[RPBE] Ag solute atom at the [1-10]-axis Σ3 symmetric tilt CSL boundary on the (112) plane of bcc W, one solute atom per 0.74 nm² (remark: only its sign in r2SCAN was checked against measurements): free-surface minus interface segregation energy per solute atom (Rice-Wang, negative = embrittling), with the most stable site on either fracture surface = -2.47 eV
[HSE06-D3(BJ)//r2SCAN+rVV10 with a ωB97M-V cluster correction] dimerized Ge(100)-(2×1) with one terminal Ge-H bond per dimer atom, etch step (*Ge)2(*GeH)GeH + H2O(g) + H2O(g) → (*Ge)2GeH(OH) + *GeH2 + H2O(g) (H2O breaking the Ge-Ge dimer bond, with a second H2O as the proton's relay), 1.28 nm² cell (remark: not checked against measurements): coadsorption energy E_coads of both reactant molecules (negative = bound) = -0.62 eV
[r2SCAN + one-dimensional multiphonon theory with HSE06 coupling] 4H-SiC, Sc-vacancy pair (Sc_Si–V_Si), on the quasi-cubic site of Si and the quasi-cubic site of Si, net spin 1 μB at charge 0 and 2 μB at charge -1 (remark: the same atoms are lower as another defect; the spin is unsure; may be a broken-symmetry spin state; from an extrapolated curve; other routes probably dominate; such values missed their lab check badly, and real capture can be far faster): hole capture cross-section σp at 300 K via direct multiphonon emission, defect charge q = -1 before capture = 2.6e-14 cm²
[HSE06] rutile SnO2, Cd-for-Sn substitution (Cd_Sn), net spin 2 μB at charge 0 and 1 μB at charge -1 (remark: the carrier changes its orbital on the way; from an extrapolated curve; such barriers missed their lab check, and real ones can be far lower): height of the crossing point above the initial-state minimum in the configuration coordinate diagram, electron capture at q = 0 = 0.70 eV
[HSE06] AlN, Ge-Zn pair (Ge_Al–Zn_Al), charge -1, spin 1/2, about C1 symmetry, nucleus: N with 3 Al at 1.87 to 1.89 Å and 1 Ge at 1.99 Å, 1.99 Å from the atom with the most spin (remark: this charge is never the stable one): p-orbital spin population in the atom's PAW sphere = 0.086 electrons
[DD-PBE0 on HSE06 geometries] monoclinic ZrO2, Os-for-Zr substitution (Os_Zr), charge 0, spin 1, about C1 symmetry, nucleus: O with 1 Os at 2.04 Å and 2 Zr at 2.11 to 2.18 Å, 2.04 Å from the atom with the most spin: ¹⁷O isotropic hyperfine coupling constant = -0.99 MHz, ¹⁷O anisotropic HFCC A_aniso (A∥ = A_iso + 2A_aniso) = -4.79 MHz, ¹⁷O nuclear quadrupole coupling e²Qq/h = -4.66 MHz, N↑ − N↓ in the atom's Voronoi cell = 0.060 electrons
[HSE06-D3(BJ) on r2SCAN+rVV10 geometries] a bilayer of BiTeCl (Te-Bi-Cl from the bottom) on BiTeCl (Cl-Bi-Te from the bottom) sliding from AcB CaB to AcB AbC stacking, sites lettered from the bottom, anions in capitals (remark: not checked against measurements): change in the electrostatic potential rise from the vacuum below to the vacuum above = 62.7 mV, 2D switchable OOP polarization (half the absolute change in dipole moment per area) = 0.278 pC/m
[rev-vdW-DF2] HCO adsorbed on Ru(0001) precovered with 5.9 C2H5 per nm², 1.02 nm² cell (remark: the layer rearranges into a higher form than its reference, and a lower one may exist; an adsorbed state may be short-lived): net Bader charge of the adsorbate = -0.64 e, change in work function due to adsorption = 0.22 eV, upper end of the adsorbate's harmonic vibrational spectrum = 2855 cm⁻¹
[r2SCAN+rVV10] α-cristobalite SiO2(101) surface with 4.9 single silanol groups/nm², reaction O-H* + Si(OMe)4 + MeNH2 → O-Si(OMe)3* + MeOH + MeNH2 (first ligand exchange), 1.63 nm² cell: outward dipole of the supercell after the reaction and removal of any gaseous by-product, minus that of the pre-reaction surface = 0.59 e Å
[r2SCAN] V_O–S pair near the orthorhombic Hf0.5Zr0.5O2(100)/amorphous SiO2 heterointerface, 0.7 Å into the orthorhombic Hf0.5Zr0.5O2 from interface 1 (remark: one site in one model; a lower state of another sort isn't counted; not checked against measurements): energy released on binding a free S atom, with the defect in charge state +2 both before and after = 0.90 eV, binding energy (positive if bound) relative to a free S atom (Fermi level at mid-gap of orthorhombic Hf0.5Zr0.5O2) = 1.99 eV
[RPBE on rescaled PBEsol geometries] RuAl [Pm-3m, cubic], F atom adsorption on the (110) surface, unreconstructed, with the step along [1-11], on the vicinal (5 4 -1) surface with terraces 10.9 Å wide, one F per 10.3 Å of step, with F at the step, bonded to 1 Al of the step's edge and 1 Ru of the step's edge (remark: not checked against measurements): E − E_terrace,min, lowest of 2 distinct values = -0.67 eV, energy relative to the most stable terrace site (higher of 2 distinct values) = -0.61 eV
[CCSD(T)//ωB97X-D3(BJ)] gas-phase ligand-exchange reaction MoO2Cl2 + GeH4 → MoH(O)2Cl + GeH3Cl (remark: not checked against measurements; its basis overbinds saddles with such heavy atoms, so the barrier is probably too low): ΔH‡ (298 K, singlet path, vs. separated reactants) = 119.2 kJ mol⁻¹
[r2SCAN] CdTe [F-43m], in uniaxial strain normal to (100), lateral lattice held (remark: past the first instability in r2SCAN): tension-positive in-plane direct stress along [010] at the highest stress reached = 3.24 GPa, in-plane normal stress perpendicular to [010] at maximum stress (tension positive) = 3.24 GPa, shortest interatomic distance d(Cd–Te) at the highest stress for pairs that were neighbours before straining = 3.35 angstrom, maximum Cd–Te bond length at peak stress (bonds as defined in the unstrained crystal) = 3.35 angstrom
[r2SCAN] amorphous In-Zn-O with In:Zn = 1:3, O atom (bonded to 2 In and 2 Zn; to 2 In and 1 Zn without the defect; 3.65 Å from the defect) at interstitial H (charge +1; as a hydroxyl; nearest metals Zn at 2.3 Å, Zn at 2.5 Å, In at 2.8 Å, In at 2.8 Å and In at 3.0 Å) (remark: such values missed their lab check; a learned potential made the glass; includes a lasting rearrangement of the glass): nuclear quadrupole coupling constant C_Q of ¹⁷O = 3.49 MHz, η (EFG) = 0.39
[HSE06 ΔSCF on r2SCAN geometries] amorphous In-Ga-Zn-O (In:Ga:Zn = 2:3:1), Ga atom (with a share of the trapped electrons; neighbours O at 1.90, 1.93 and 1.95 Å; nearest metal In at 2.60 Å; 1.97 Å from the defect) at an O vacancy holding one H (charge -1; as H on metal; the missing O was bonded to 1 In, 2 Ga and 1 Zn; nearest metals In at 1.6 Å, Ga at 2.0 Å, Ga at 2.1 Å, Zn at 2.7 Å and Ga at 3.5 Å) (remark: not checked against measurements; a learned potential made the glass; it may ionize in a larger cell; metals trap two of the electrons, and in HSE06 such forms are almost never as stable as charge +1; without the cell's charged background, about 0.2 eV higher per unit of positive charge): ΔEB(Ga 2p) with respect to the pristine-film Ga average = -1.02 eV
[RPBE on r2SCAN geometries] VN [P-6m2], In migration by the vacancy mechanism, starting from In on N's site and a vacancy of N, whose lowest pair has In moved to V's site (remark: not checked against measurements; a structure wasn't relaxed in its final electronic state; the host rearranges differently round the pair and the lone vacancy): solute–vacancy binding enthalpy at 0 K (positive when the pair is bound) = 1.16 eV